a-InGaZnO4, O atom (neighbours Ga at 1.89 Å (which has 3 O), Zn at 1.99 Å (4 O), Zn at 2.01 Å (4 O), Ga at 2.34 Å (5 O); 1.63 Å from the defect) at an O vacancy holding one H (charge -1; as H on metal; the missing O was bonded to 2 Ga and 2 Zn; nearest metals Zn at 2.0 Å, Ga at 2.0 Å, Zn at 2.0 Å, Ga at 2.4 Å and Zn at 3.3 Å) / HSE06 ΔSCF on r2SCAN geometries (remark: not checked against measurements; a learned potential made the glass; metals trap two of the electrons, and in HSE06 such forms are almost never as stable as charge +1; without the cell's charged background, about 0.2 eV higher per unit of positive charge) / O 1s BE shift vs. mean O BE of the defect-free film: -0.68 eV
OH-terminated α-cristobalite SiO2(101) bearing 4.9 single Si–OH groups per square nanometer, O atom (in Cl3H3HfO4Ta; bonded to H and Ta; donating an H bond to O) of the adsorbed product of the step Ta-O-H* + HfCl4 → Ta-O-HfCl3* + HCl (earlier: TaCl5 binds at O-H and loses Cl as HCl, then H2O replaces the grafted group's Cl with OH, releasing HCl (four times)), coverage 0.61 per nm² / r2SCAN ΔSCF on r2SCAN+rVV10 geometries (remark: not checked against measurements; the product may have lower forms) / ΔBE(O 1s) vs. gas-phase H2O (reference O bonded to 2 H): -2.40 eV / O 1s binding-energy shift excluding final-state relaxation, relative to O coordinated to 2 H in gaseous H2O: 0.67 eV / final-state component ΔE_final of the O 1s shift from O bonded to 2 H in H2O gas: -3.07 eV